Relaxed structures from a DFT study of an O vacancy near the interface of amorphous ZrO2 on amorphous Al2O3

They can include metastable forms and reference structures, such as a clean host or a free molecule. Learned potentials proposed many of the starting structures, and made any amorphous part.

A periodic cell (Al104O315Zr80, charge +2), relaxed in HSE06:
499
Lattice="11 11 0 -11 11 0 0 0 23.5601" pbc="T T T"
O 0.715 4.511 0.131
O 0.711 15.52 0.125
Zr -0.002 6.529 0.227
Zr 0.003 17.543 0.206
Zr 1.123 9.487 0.304
Zr 1.111 20.49 0.302
Zr -6.357 13.251 0.442
O -1.392 3.063 0.53
O 3.874 5.373 0.498
O -4.09 7.176 0.525
O 6.94 7.165 0.527
O -8.696 11.15 0.494
O 2.316 11.155 0.5
Zr 4.624 13.25 0.452
O -1.394 14.072 0.532
O 3.86 16.39 0.511
Zr -2.906 12.772 0.758
Zr 8.101 12.786 0.774
Zr 7.903 8.842 1.01
Zr -6.601 10.021 1.038
Zr 4.409 10.014 1.048
O -1.18 19.115 1.029
O -1.212 8.077 1.059
Zr -3.115 8.868 1.051
O -2.51 10.898 1.321
O 1.306 7.67 1.443
O 8.476 10.907 1.363
O 1.309 18.668 1.444
O 4.296 7.735 1.463
O -6.702 7.763 1.452
O 0.865 1.934 1.636
O -3.56 4.965 1.591
O 0.863 12.934 1.635
O -3.571 15.943 1.59
O -4.807 9.793 1.787
O 6.209 9.758 1.769
Zr 5.406 5.747 1.93
Zr -5.575 5.778 1.907
O -6.739 12.041 1.983
O 4.309 12.03 1.995
O 5.004 14.638 2.041
O -0.806 5.688 2.092
O -6.014 14.641 2.056
O -0.824 16.712 2.081
Zr -0.012 3.771 2.181
O 0.558 9.989 2.22
Zr -0.027 14.772 2.153
O 0.549 20.981 2.227
O -4.137 12.6 2.424
O -7.852 9.823 2.644
O 6.946 12.624 2.565
O 3.159 9.809 2.66
Zr 2.033 11.604 2.744
Zr -8.989 11.597 2.751
Zr -0.358 8.231 2.923
Zr -0.351 19.207 2.923
O 1.645 15.305 2.982
O 1.644 4.286 3.053
O -2.556 9.015 3.101
O 8.471 8.978 3.085
Zr 3.006 7.87 3.281
Zr 7.43 10.784 3.334
Zr 3.008 18.899 3.285
Zr -2.644 5.357 3.379
O 3.958 6.074 3.4
O -4.292 6.708 3.355
Zr -3.624 10.834 3.391
Zr -2.652 16.354 3.365
O 3.968 17.118 3.384
O -4.283 17.701 3.358
O -1.472 3.582 3.635
Zr -5.819 13.307 3.59
Zr 5.198 13.359 3.619
O -1.474 14.595 3.622
O 1.221 7.129 3.924
O 1.237 18.083 3.927
O -1.945 11.721 4.143
O -7.721 12.551 4.12
O 3.309 12.57 4.114
O -4.007 14.95 4.231
O 7.001 14.955 4.216
O -1.532 7.008 4.299
O 8.992 11.672 4.287
O -1.53 17.985 4.321
O 0.98 11.744 4.44
O -4.91 9.618 4.481
O 6.146 9.658 4.494
O -10.03 11.731 4.476
Zr 2.728 15.862 4.5
Zr 2.762 4.808 4.57
O 4.461 14.884 4.735
Zr -3.484 7.995 4.848
O -0.035 9.061 4.833
O -6.527 14.782 4.809
O 0.011 20.057 4.815
Zr 7.529 7.974 4.868
O -4.435 12.405 4.938
Zr -2.641 13.5 5.012
O -7.501 8.426 5.133
O 3.525 8.371 5.144
Zr 8.363 13.512 5.061
O 6.456 12.561 5.216
Zr -0.628 10.851 5.496
O 1.76 3.347 5.649
Zr 10.403 10.824 5.561
O 1.769 14.354 5.57
O -3.39 6.039 5.681
Zr 0.187 7.178 5.749
O -2.456 9.608 5.718
O -3.428 17.032 5.719
O 8.635 9.489 5.764
Zr 0.198 18.171 5.755
Zr -8.65 12.386 5.976
Zr 2.353 12.384 5.956
Zr -5.075 15.696 6.039
Zr 5.931 15.777 5.98
O 1.779 5.87 6.053
O 1.796 16.873 6.064
Zr -6.162 9.493 6.172
Zr 4.851 9.48 6.156
O -0.928 1.938 6.293
O -0.996 12.884 6.253
O 4.307 5.904 6.43
O 4.172 11.429 6.365
O -6.775 11.483 6.357
O -0.679 5.456 6.469
O -0.666 16.44 6.498
O 4.316 16.953 6.516
O -4.504 8.329 6.619
O 6.505 8.333 6.626
O -3.15 3.575 6.695
O 1.287 10.867 6.742
O -3.143 14.566 6.69
O -9.659 10.85 6.794
Zr 0.786 4.158 7.238
O 5.019 14.293 7.194
Zr 0.876 15.166 7.174
O 1.121 8.06 7.337
O -5.954 14.282 7.335
Zr 5.848 12.428 7.447
O 1.088 19.044 7.361
Zr 3.013 6.89 7.541
Zr -2.493 16.407 7.521
Zr -2.461 5.39 7.558
Zr -3.127 9.545 7.65
O 9.995 10.447 7.625
O -1.055 10.46 7.588
O 7.856 11.786 7.62
Zr 2.989 17.905 7.639
Zr 7.903 9.565 7.654
O -3.261 11.798 7.676
Zr -5.283 12.378 7.705
O 1.667 2.363 7.94
O -2.039 7.573 7.91
O 5.886 10.352 7.944
O 1.754 13.347 7.872
O -2.057 18.502 7.929
O -4.49 5.361 7.955
O 3.787 8.737 7.957
O -7.254 8.764 7.967
O -5.159 10.288 8.017
O -4.51 16.338 8.022
Zr -1.461 12.536 8.213
Zr -1.393 1.606 8.263
O -0.901 3.75 8.422
Zr 0.767 9.854 8.395
O -0.754 14.623 8.366
O 1.674 5.503 8.498
O 1.693 16.448 8.502
Zr 0.801 20.831 8.451
O -6.957 11.996 8.972
O 4.143 12.086 9.01
Zr 5.226 15.262 9.007
O 6.288 13.456 9.223
Zr -5.759 15.297 9.186
O 4.119 6.13 9.434
O -4.79 13.485 9.438
O 0.089 0.758 9.53
Zr 4.372 10.115 9.497
O 0.035 11.758 9.514
O 4.189 17.08 9.469
O -2.351 5.595 9.586
O 8.485 9.442 9.635
O -2.538 9.509 9.644
Zr -6.659 10.027 9.601
O -2.288 16.462 9.579
O 3.336 3.652 9.746
O 2.228 10.484 9.704
O 3.367 14.632 9.721
O -8.775 10.415 9.836
Zr -8.735 12.775 9.813
Zr 2.281 12.796 9.779
Zr -1.543 18.465 9.934
Zr -1.565 7.523 9.956
O 0.137 8.691 10.008
O 0.108 19.654 10.033
O -1.961 2.188 10.136
O -2.021 13.207 10.053
O -5.194 8.534 10.215
O 5.791 8.548 10.164
Zr -1.086 15.016 10.325
O 2.362 18.391 10.322
Zr 2.243 5.293 10.408
Zr 2.316 16.314 10.443
O 0.947 3.723 10.635
Zr -1.367 4.095 10.622
O 2.315 7.35 10.599
O 1.038 14.662 10.62
O -5.21 11.013 10.789
O 5.845 10.974 10.769
Zr 5.527 12.924 11.034
O -0.308 16.974 11.047
O -0.388 6.063 11.101
Zr -6.483 7.296 11.142
Zr 4.429 7.442 11.069
O 5.632 15.064 11.062
Zr -3.727 9.702 11.244
Zr 7.321 9.668 11.234
Zr -5.412 12.974 11.284
O 3.65 9.278 11.4
Zr -0.834 11.903 11.438
O -5.498 15.127 11.358
Zr -0.778 0.902 11.472
O -7.318 9.116 11.506
O 3.616 12.633 11.479
O -7.335 12.656 11.51
O -2.649 18.726 11.543
O -2.582 7.886 11.617
Zr 1.545 9.025 11.562
Zr 1.57 19.921 11.582
O 1.289 1.452 11.801
O 1.211 12.427 11.823
O 8.26 11.375 11.944
O -2.768 11.41 11.979
O -0.862 13.925 12.119
O -2.741 4.468 12.154
O -4.822 6.555 12.244
O 3.282 16.895 12.213
O -0.757 2.822 12.275
Al -4.463 4.817 12.299
O 3.458 5.764 12.267
O 5.941 6.717 12.338
O -0.083 10.124 12.278
O -0.035 21.11 12.272
Al 0.948 3.225 12.375
Al 0.897 14.178 12.382
Al -0.257 6.292 12.848
Al -5.755 16.164 12.815
Al -0.206 17.161 12.807
Al 2.701 12.199 12.947
O 6.425 13.098 12.876
O 1.068 7.502 13.033
Al -8.28 12.211 12.964
O 1.095 18.409 13.003
Al -3.45 7.363 13.126
O -4.526 13.037 13.066
Al -3.494 18.251 13.07
O 0.828 4.889 13.198
O -4.018 9.115 13.201
O 7.144 9.063 13.181
O 0.758 15.758 13.245
O -8.892 10.448 13.432
O 2.097 10.425 13.433
O -1.976 16.978 13.448
Al 8.098 12.365 13.489
O 2.25 2.919 13.575
Al -2.887 12.312 13.576
O 2.199 13.855 13.592
O -1.899 6.323 13.699
Al 2.53 6.587 13.693
O 4.216 11.621 13.821
O -1.113 11.849 13.798
O 9.84 11.782 13.819
Al 2.724 17.547 13.808
O -6.759 11.621 13.858
O 3.526 8.059 14.037
Al 0.304 10.675 14.05
O -4.413 15.533 13.983
Al 0.308 21.673 14.044
O -4.386 4.591 14.063
Al -2.597 4.557 14.139
O -7.472 8.148 14.153
Al 5.601 12.527 14.344
Al -2.693 15.544 14.337
O -2.357 2.825 14.444
Al 3.616 9.957 14.417
O -2.334 13.839 14.434
O 4.541 5.644 14.516
Al -7.429 9.984 14.454
Al -5.36 12.423 14.502
O 7.01 11.475 14.685
O 4.379 16.814 14.669
Al 6.878 9.709 14.785
O -3.925 11.396 14.803
Al 1.566 4.079 14.868
O 6.843 7.195 14.867
O -4.238 7.335 14.919
Al -4.152 9.613 14.89
Al 1.539 15.061 14.874
Al 4.934 7.454 15.047
O 0.867 1.192 15.066
Al -0.769 2.13 15.057
O 0.859 12.152 15.131
Al -0.751 13.127 15.114
Al -6.119 7.486 15.185
O 5.208 9.355 15.205
O 2.058 5.81 15.251
Al 5.394 15.564 15.321
O 1.951 16.806 15.28
O -0.158 3.856 15.445
O -5.843 9.463 15.449
O -0.23 9.64 15.382
Al -5.489 15.481 15.418
O -0.23 20.648 15.386
O -0.162 14.825 15.531
O 5.226 13.742 15.596
O -5.723 13.71 15.678
O -2.781 9.133 15.89
O 8.177 9.187 15.86
O -2.574 5.208 15.968
O -7.926 10.793 15.981
O 3.135 10.771 15.973
O -2.595 16.166 16.026
Al -2.793 7.269 16.084
Al -2.831 18.36 16.11
O 2.39 3.167 16.189
Al -8.83 12.319 16.24
Al 2.2 12.31 16.236
O 2.39 14.153 16.194
O -1.056 18.073 16.306
O -1.013 7.071 16.381
Al 9.301 10.432 16.545
O -1.402 12.213 16.477
O 9.648 12.23 16.477
Al -0.756 5.186 16.611
Al -1.705 10.405 16.565
Al -0.756 16.188 16.637
O 4.326 7.201 16.702
Al 0.046 8.458 16.677
Al 0.028 19.453 16.668
O -6.734 7.298 16.847
Al 2.294 6.252 16.988
Al 2.274 17.259 17.006
O -5.136 15.856 17.119
O 5.826 15.863 17.064
Al -6.695 10.272 17.222
O 1.626 7.92 17.346
Al 4.213 10.376 17.341
O 1.598 18.929 17.337
Al 5.522 13.369 17.375
Al -3.383 4.689 17.518
O 0.721 5.511 17.536
Al -5.482 13.329 17.456
O -5.663 11.645 17.605
O -3.75 13.841 17.632
O 7.251 13.857 17.551
Al -3.36 15.674 17.597
O 0.686 16.558 17.577
O -3.661 7.079 17.658
O 5.351 11.675 17.672
Al 8.536 12.682 17.734
O -3.677 18.114 17.654
O -0.636 9.704 17.814
O -2.974 10.982 17.83
O 7.998 11.018 17.772
Al -2.468 12.653 17.776
O -0.679 20.685 17.808
Al 5.56 7.56 17.907
O -8.553 12.523 17.947
O 2.493 12.494 17.948
Al 2.503 3.364 17.981
Al -5.409 7.559 17.972
Al 2.531 14.349 17.982
O -1.435 4.382 18.11
O 3.165 5.149 18.085
O 5.429 9.283 18.077
O -1.449 15.393 18.139
O 3.148 16.145 18.095
O -5.509 9.272 18.174
O -8.068 10.062 18.424
O 2.86 10.068 18.471
O -6.634 14.126 18.601
O 4.378 14.131 18.567
Al 4.857 15.938 18.632
Al 4.853 4.943 18.654
Al -4.204 10.264 18.834
Al 6.725 10.335 18.756
Al 2.038 8.631 18.923
Al 2.078 19.652 18.89
O 1.12 3.547 19.13
O 1.117 14.53 19.103
Al 0.115 5.058 19.224
Al 0.136 16.046 19.238
O -1.857 2.034 19.32
O -3.412 5.103 19.273
O -5.72 6.543 19.338
O 5.262 6.572 19.306
O -1.82 13.034 19.34
O -3.399 16.142 19.321
Al -3.011 6.956 19.443
Al -0.371 10.367 19.442
Al -3.03 18.019 19.438
Al -0.366 21.367 19.423
Al -8.388 11.507 19.466
Al 2.582 11.52 19.511
O -3.393 8.851 19.624
O 7.533 8.912 19.568
O -1.284 6.833 19.672
O -10.214 11.635 19.741
O -1.308 17.917 19.669
Al -2.22 3.813 19.773
O 0.773 11.645 19.759
Al -2.209 14.822 19.798
O 0.602 8.969 19.888
O 0.635 19.986 19.859
O 1.074 6.226 20.245
O 2.984 7.92 20.201
O 2.989 18.912 20.185
O -4.355 11.413 20.258
O 6.627 11.419 20.259
O 1.057 17.224 20.262
Al 0.904 2.317 20.385
Al 0.877 13.335 20.39
O -5.739 15.432 20.435
O 5.262 15.408 20.441
O -8.336 13.009 20.481
O 2.648 13.035 20.485
O -1.622 10.733 20.591
O 9.379 10.739 20.573
Al -7.111 14.217 20.621
Al 3.886 14.227 20.639
Al -0.043 18.566 20.643
O -0.779 4.193 20.744
Al -0.054 7.534 20.666
Al -2.776 12.238 20.684
Al 8.21 12.241 20.677
O -0.754 15.191 20.748
O -7.316 10.654 20.771
O 3.669 10.667 20.785
O -3.246 13.985 20.976
O 7.751 13.987 20.984
Al -5.268 6.053 21.119
Al 5.747 6.082 21.101
Al 2.649 6.315 21.055
O -3.761 6.988 21.142
Al 2.644 17.322 21.053
O -3.78 18.058 21.119
Al -3.806 8.727 21.331
Al 7.178 8.797 21.285
Al -7.076 8.91 21.348
O 2.921 4.545 21.383
Al 3.917 8.915 21.363
Al -5.773 11.296 21.441
O 2.915 15.553 21.39
Al 5.219 11.303 21.454
O -5.999 13.226 21.598
O 4.985 13.224 21.623
O -5.389 9.384 21.651
O 5.594 9.404 21.663
Al 6.332 14.435 21.816
Al -4.667 14.451 21.798
O -6.65 6.945 21.887
O 4.356 6.949 21.884
O 0.417 2.403 22.111
O 0.407 13.402 22.119
Al 9.444 10.607 22.33
O 0.048 8.05 22.368
Al -1.565 10.594 22.355
O 0.057 19.068 22.35
O -4.586 5.048 22.512
O -2.587 12.015 22.455
O 8.417 12.019 22.462
O -4.554 16.07 22.475
Al -0.677 3.848 22.568
O -2.712 9.27 22.6
O 8.279 9.296 22.577
Al -0.673 14.852 22.578
O 2.013 6.406 22.785
O 2.007 17.416 22.784
O -1.619 5.485 22.947
O -1.616 16.487 22.939
O -7.866 8.899 23.045
O 0.006 10.909 23.035
O -0.003 21.917 23.039
O 3.139 8.894 23.06
Al 2.495 4.56 23.16
O -5.915 11.358 23.23
O 5.08 11.355 23.241
Al 2.492 15.572 23.169
Al 1.283 1.562 23.471
O 2.772 2.791 23.455
Al -3.289 5.693 23.511
Al 3.534 7.089 23.522
Al 1.275 12.556 23.473
O -4.451 13.733 23.466
O 6.547 13.705 23.491
O 2.76 13.797 23.461
Al -3.282 16.673 23.519
Al 3.525 18.103 23.524

A periodic cell (Al104O315Zr80, charge +1, net moment 1 μB), relaxed in HSE06:
499
Lattice="11 11 0 -11 11 0 0 0 23.5601" pbc="T T T"
Al 3.265 7.143 0.107
O 0.702 15.523 0.133
O 0.702 4.509 0.165
Zr 0.007 6.553 0.196
Zr -0.001 17.55 0.208
Zr 1.112 20.495 0.321
Zr 1.066 9.468 0.403
Zr -6.365 13.236 0.428
O -1.402 3.08 0.53
O -3.956 7.22 0.536
O 6.963 7.193 0.525
O -8.707 11.165 0.506
Zr 4.615 13.256 0.461
O -1.4 14.08 0.537
O 3.843 16.378 0.517
O 3.739 5.428 0.56
O 2.282 11.139 0.591
Zr -2.898 12.769 0.779
Zr 8.105 12.793 0.79
Zr 7.916 8.868 1.02
O -1.146 19.158 1.023
O -0.96 8.265 1.065
Zr -3.011 8.902 1.062
Zr -6.552 10.004 1.052
Zr 4.406 9.999 1.064
O 1.605 7.569 1.299
O -2.456 10.911 1.357
O 8.499 10.923 1.37
O 1.338 18.655 1.449
O -6.675 7.739 1.454
O 4.324 7.778 1.464
O -3.574 4.976 1.621
O -3.592 15.964 1.593
O 0.869 1.971 1.652
O 0.838 12.93 1.673
O -4.74 9.787 1.765
O 6.228 9.799 1.763
Zr -5.613 5.755 1.942
Zr 5.362 5.8 1.887
O -6.71 12.028 1.974
O 4.31 12.063 2.016
O -6.025 14.641 2.007
O -0.788 5.829 2.124
O 4.995 14.656 2.059
O -0.825 16.748 2.083
Zr 0.009 3.823 2.184
Zr -0.04 14.782 2.162
O 0.575 20.969 2.246
O 0.689 9.855 2.374
O -4.114 12.584 2.457
O -7.827 9.815 2.634
O 6.945 12.632 2.569
O 3.266 9.85 2.742
Zr -8.978 11.598 2.741
Zr 2.064 11.6 2.777
Zr -0.364 19.181 2.933
O 1.623 15.303 3.01
O 1.608 4.326 3.119
Zr -0.373 8.107 3.061
O -2.538 8.953 3.113
O 8.467 8.984 3.085
O 6.688 6.723 3.344
Zr 2.991 7.904 3.303
Zr 2.985 18.896 3.278
Zr -2.685 5.346 3.427
O 3.95 6.106 3.391
O -4.345 6.69 3.403
Zr -3.605 10.813 3.44
Zr 7.416 10.791 3.359
Zr -2.696 16.363 3.372
O 3.933 17.112 3.396
O -1.5 3.595 3.589
Zr -5.815 13.34 3.566
Zr 5.195 13.361 3.631
O -1.497 14.616 3.615
O 1.234 7.151 3.94
O 1.224 18.073 3.943
O -1.917 11.744 4.094
O -7.707 12.539 4.101
O 3.302 12.593 4.141
O -4.047 14.932 4.198
O 6.976 14.934 4.231
O 9.017 11.685 4.251
O -1.547 17.995 4.319
O -1.595 6.977 4.38
O -4.955 9.569 4.465
O 6.123 9.642 4.482
O -10.03 11.742 4.459
O 0.987 11.743 4.464
Zr 2.695 15.861 4.535
Zr 2.747 4.909 4.627
O 4.439 14.889 4.748
O -6.549 14.812 4.767
O -0.004 20.051 4.818
Zr -3.524 7.978 4.869
Zr 7.516 7.975 4.859
O -0.134 8.983 4.973
O -4.438 12.377 4.951
Zr -2.658 13.498 4.992
Zr 8.374 13.494 5.035
O -7.532 8.43 5.134
O 3.514 8.354 5.2
O 6.475 12.508 5.18
Zr 10.404 10.825 5.548
Zr -0.625 10.868 5.48
O -2.555 9.736 5.636
O 1.737 14.368 5.616
O 1.836 3.367 5.671
O -3.413 5.999 5.694
O 8.6 9.537 5.732
O -3.441 17.015 5.671
Zr 0.189 18.183 5.78
Zr -8.653 12.384 5.948
Zr -0.021 7.155 6.026
Zr 2.348 12.406 5.987
Zr -5.1 15.709 6.006
Zr 5.908 15.767 5.999
O 1.672 5.905 6.115
O 1.788 16.886 6.098
Zr -6.195 9.495 6.165
Zr 4.846 9.484 6.158
O -1.039 12.878 6.228
O -0.932 1.925 6.285
O -0.714 5.18 6.284
O -6.804 11.477 6.343
O 4.217 5.875 6.38
O 4.167 11.442 6.372
O -0.683 16.457 6.469
O 4.321 16.966 6.543
O 6.501 8.323 6.619
O -3.189 3.485 6.699
O -4.47 8.36 6.656
O -3.221 14.567 6.652
O -9.664 10.843 6.767
O 1.274 10.893 6.759
Zr 0.795 4.13 7.228
O 5.005 14.284 7.206
Zr 0.819 15.179 7.226
O -6.011 14.31 7.319
O 1.178 8.105 7.397
O 1.099 19.054 7.376
Zr -2.41 5.268 7.519
Zr 2.977 6.922 7.533
Zr 5.858 12.424 7.454
Zr -2.493 16.374 7.514
Zr 7.908 9.544 7.641
Zr -3.191 9.758 7.572
O 9.996 10.443 7.609
O -1.088 10.475 7.569
O 7.857 11.771 7.636
O -1.525 7.297 7.651
O -3.275 11.858 7.709
Zr -5.317 12.438 7.684
Zr 2.981 17.907 7.668
O 1.634 2.325 7.938
O 5.89 10.352 7.94
O 1.689 13.362 7.911
O -2.039 18.541 7.873
O -4.452 5.327 7.958
O 3.816 8.737 7.97
O -7.24 8.772 7.974
O -5.185 10.344 7.975
O -4.539 16.359 7.985
Zr -1.428 12.586 8.234
Zr -1.402 1.585 8.256
O -0.914 14.659 8.279
O -0.921 3.743 8.429
Zr 0.757 9.893 8.416
Zr 0.805 20.849 8.446
O 1.622 5.515 8.516
O 1.681 16.457 8.528
O -6.941 12.032 8.969
O 4.14 12.083 9.007
Zr 5.242 15.263 9.018
O 6.299 13.453 9.226
Zr -5.775 15.329 9.173
O 4.096 6.139 9.426
O -4.783 13.53 9.406
O 0.068 0.739 9.536
O -2.616 9.266 9.465
Zr 4.379 10.113 9.497
O 0.054 11.742 9.5
O -2.31 16.559 9.537
O 4.207 17.082 9.479
O -2.353 5.594 9.553
O 8.489 9.452 9.631
Zr -6.654 10.053 9.605
O 3.319 3.662 9.732
O 2.236 10.47 9.725
O 3.377 14.638 9.703
O -8.76 10.45 9.812
Zr -8.739 12.789 9.812
Zr 2.297 12.818 9.807
Zr -1.5 7.457 9.886
Zr -1.543 18.479 9.911
O 0.126 8.702 10.011
O 0.128 19.677 10.027
O -1.971 2.177 10.133
O -1.968 13.156 10.081
O -5.216 8.549 10.217
O 5.798 8.539 10.164
O 2.377 18.391 10.332
Zr 2.22 5.304 10.405
Zr -1.142 15.098 10.391
Zr 2.326 16.295 10.455
O 0.943 3.703 10.63
Zr -1.372 4.071 10.616
O 2.311 7.36 10.604
O -5.147 11.021 10.736
O 1.072 14.668 10.658
O 5.855 10.966 10.763
Zr 5.57 12.914 11.048
O -0.357 6.042 11.079
Zr -6.496 7.31 11.146
Zr 4.429 7.44 11.068
O 5.638 15.056 11.069
O -0.335 17.04 11.072
Zr -3.684 9.66 11.184
Zr 7.326 9.653 11.234
Zr -5.395 12.985 11.248
O 3.669 9.276 11.414
Zr -0.804 11.94 11.44
O -5.53 15.127 11.351
Zr -0.777 0.883 11.472
O -7.328 9.144 11.497
O -7.315 12.637 11.499
O 3.664 12.662 11.493
O -2.65 18.739 11.538
O -2.508 7.869 11.574
Zr 1.558 9.046 11.561
Zr 1.565 19.916 11.581
O 1.297 1.443 11.794
O 1.272 12.414 11.8
O -2.733 11.343 11.942
O 8.264 11.368 11.954
O -2.737 4.465 12.144
O -4.797 6.559 12.218
O -0.816 13.858 12.186
O 3.296 16.898 12.222
O -0.761 2.807 12.264
Al -4.459 4.823 12.297
O 3.457 5.773 12.272
O 5.943 6.717 12.339
O -0.053 10.124 12.284
O -0.034 21.103 12.286
Al 0.946 3.211 12.371
Al 0.919 14.179 12.388
Al -0.241 6.287 12.833
Al -5.754 16.164 12.812
Al -0.207 17.179 12.824
Al 2.73 12.203 12.946
O 6.45 13.097 12.893
O 1.076 7.494 13.032
Al -8.266 12.203 12.953
O -4.507 13.012 13.028
O 1.11 18.419 13.017
Al -3.408 7.356 13.081
O -3.995 9.099 13.142
Al -3.486 18.248 13.069
O 0.822 4.871 13.19
O 7.142 9.061 13.19
O 0.766 15.771 13.248
O 2.118 10.427 13.439
O -8.888 10.454 13.443
Al -2.873 12.284 13.542
Al 8.113 12.355 13.501
O -1.971 17.008 13.482
O 2.248 2.903 13.573
O 2.213 13.854 13.603
O -1.883 6.313 13.68
Al 2.54 6.596 13.695
O 4.241 11.615 13.822
O -1.127 11.806 13.82
O 9.852 11.779 13.83
Al 2.725 17.55 13.809
O -6.75 11.619 13.853
Al 0.316 10.667 14.048
O -4.413 15.523 13.975
O -4.377 4.596 14.059
Al -2.588 4.552 14.134
O -7.461 8.149 14.142
O 3.535 8.062 14.053
Al 0.316 21.668 14.058
Al -2.687 15.53 14.312
O -2.346 2.824 14.448
Al 3.625 9.958 14.422
Al 5.618 12.524 14.355
O -2.344 13.818 14.429
O 4.548 5.642 14.522
Al -7.415 9.985 14.451
Al -5.34 12.417 14.478
O 7.024 11.469 14.7
O 4.393 16.82 14.67
Al -4.134 9.586 14.845
Al 6.88 9.701 14.796
O -3.919 11.373 14.767
Al 1.574 4.072 14.865
O 6.836 7.196 14.876
O -4.217 7.353 14.895
Al 1.537 15.062 14.875
O 0.867 1.182 15.094
Al -0.763 2.122 15.074
Al 4.938 7.449 15.061
O 0.86 12.155 15.123
Al -0.758 13.119 15.098
O 2.066 5.803 15.244
Al -6.106 7.494 15.177
O 5.21 9.358 15.232
Al 5.403 15.567 15.32
O 1.961 16.806 15.285
O -0.149 3.846 15.446
O -5.823 9.454 15.424
O -0.205 9.633 15.385
Al -5.479 15.474 15.415
O -0.227 20.638 15.396
O -0.167 14.821 15.524
O 5.232 13.747 15.597
O -5.707 13.698 15.667
O -2.762 9.136 15.866
O 8.178 9.178 15.872
O -2.567 5.207 15.961
O -7.906 10.789 15.984
O 3.139 10.783 15.97
O -2.597 16.152 16.019
Al -2.783 7.277 16.075
Al -2.837 18.347 16.118
O 2.404 3.162 16.189
Al -8.814 12.314 16.244
Al 2.196 12.314 16.237
O 2.388 14.159 16.201
O -1.059 18.065 16.325
O -1.006 7.066 16.377
O -1.386 12.217 16.485
O 9.636 12.221 16.487
Al -0.748 5.182 16.602
Al -1.693 10.408 16.551
Al 9.297 10.422 16.558
Al -0.758 16.179 16.635
O 4.32 7.195 16.715
Al 0.055 8.453 16.678
Al 0.026 19.445 16.68
O -6.721 7.308 16.84
Al 2.312 6.245 16.985
Al 2.274 17.253 17.01
O -5.136 15.844 17.121
O 5.836 15.864 17.064
Al -6.687 10.273 17.232
O 1.633 7.911 17.343
Al 4.224 10.376 17.33
O 1.598 18.92 17.349
Al 5.522 13.372 17.376
Al -3.371 4.681 17.512
O 0.736 5.492 17.516
Al -5.475 13.328 17.452
O 7.253 13.853 17.546
O -3.654 7.091 17.649
O -5.658 11.646 17.62
O -3.744 13.835 17.624
Al -3.357 15.663 17.591
O 0.691 16.54 17.574
O 5.351 11.68 17.666
Al 8.527 12.671 17.747
O -3.688 18.112 17.665
O -0.634 9.703 17.809
O -2.968 10.978 17.821
O 7.999 11.004 17.798
Al -2.462 12.65 17.777
O -0.677 20.681 17.819
Al 5.551 7.56 17.926
O 2.501 12.497 17.95
Al 2.512 3.364 17.982
Al -5.401 7.563 17.968
O -8.535 12.521 17.951
Al 2.537 14.349 17.987
O -1.428 4.378 18.104
O 3.179 5.138 18.086
O 5.433 9.285 18.083
O -1.44 15.392 18.144
O 3.157 16.149 18.101
O -5.497 9.275 18.176
O -8.065 10.055 18.426
O 2.867 10.069 18.457
O -6.617 14.123 18.617
O 4.388 14.137 18.578
Al 4.869 15.944 18.637
Al 4.869 4.941 18.67
Al -4.191 10.266 18.837
Al 6.726 10.319 18.785
Al 2.054 8.628 18.917
Al 2.08 19.646 18.9
O 1.123 3.535 19.129
O 1.131 14.523 19.118
Al 0.124 5.051 19.205
Al 0.144 16.029 19.237
O -1.869 2.04 19.329
O -3.409 5.103 19.262
O -5.709 6.551 19.339
O 5.254 6.573 19.328
O -1.836 13.044 19.346
O -3.402 16.129 19.312
Al -3.005 6.96 19.434
Al -0.358 10.368 19.433
Al -0.363 21.365 19.432
Al -8.379 11.501 19.47
Al 2.596 11.511 19.512
Al -3.062 18 19.463
O -1.278 6.826 19.645
O -3.375 8.856 19.629
O 7.505 8.892 19.607
O -10.206 11.631 19.744
O -1.339 17.932 19.698
Al -2.218 3.82 19.779
O 0.786 11.645 19.761
Al -2.208 14.828 19.805
O 0.612 8.97 19.871
O 0.637 19.983 19.865
O 1.099 6.233 20.176
O 2.998 7.924 20.192
O 2.994 18.907 20.195
O -4.341 11.417 20.263
O 6.619 11.414 20.276
O 1.053 17.226 20.252
Al 0.919 2.312 20.392
Al 0.901 13.326 20.407
O -8.325 13 20.486
O 2.667 13.026 20.489
O -5.725 15.437 20.458
O 5.27 15.42 20.455
Al -0.039 7.524 20.63
O 9.38 10.748 20.577
O -1.602 10.753 20.585
Al -7.096 14.209 20.618
Al 3.899 14.227 20.641
Al -0.053 18.563 20.646
O -0.777 4.209 20.749
Al 8.201 12.247 20.69
Al -2.772 12.251 20.699
O -7.303 10.643 20.77
O 3.67 10.65 20.788
O -0.751 15.199 20.752
Al 2.658 6.313 21.036
O -3.23 14.006 21.011
O 7.754 14.001 21
Al -5.26 6.063 21.128
O -3.748 6.988 21.135
Al 2.637 17.317 21.055
Al 5.677 6.096 21.173
O -3.816 18.029 21.154
Al -3.779 8.725 21.341
Al 7.155 8.772 21.325
O 2.931 4.533 21.369
Al -7.063 8.9 21.362
Al 3.897 8.885 21.412
Al -5.761 11.285 21.44
O 2.913 15.546 21.391
Al 5.205 11.292 21.47
O -5.37 9.374 21.647
O -5.988 13.219 21.601
O 4.994 13.231 21.633
O 5.578 9.396 21.713
Al 6.336 14.446 21.839
Al -4.665 14.457 21.82
O -6.645 6.944 21.899
O 4.28 6.958 21.943
O 0.417 2.412 22.114
O 0.406 13.401 22.13
O 0.012 8.034 22.328
Al -1.532 10.609 22.341
Al 9.442 10.613 22.336
O 0.062 19.065 22.35
O -4.58 5.066 22.535
O -2.575 12.011 22.468
O 8.411 12.023 22.471
O -4.619 16.069 22.545
Al -0.682 3.851 22.575
O -2.668 9.279 22.594
O 8.284 9.298 22.579
Al -0.68 14.854 22.581
O 1.92 6.358 22.693
O 2.002 17.409 22.779
O -1.627 16.49 22.942
O -1.61 5.492 22.967
O -0.005 21.921 23.048
Al 2.472 4.561 23.143
O -7.854 8.899 23.061
O 3.065 8.926 23.073
O 0.015 10.932 23.072
O -5.916 11.338 23.223
Al 2.48 15.558 23.171
O 5.038 11.365 23.253
O 2.767 2.794 23.445
Al 1.275 1.575 23.485
Al -3.277 5.69 23.543
Al 1.241 12.531 23.51
O -4.446 13.707 23.474
O 6.542 13.714 23.509
O 2.742 13.783 23.477
Al -3.293 16.686 23.526
Al 3.514 18.097 23.534
